First-principles data

## In₃PAs₂ in No. 5, (100) face, 18.9 Å slab
SevenNet-l3i5+D3(BJ) (machine-learned potential) results
surface energy σ: 0.72 J/m^2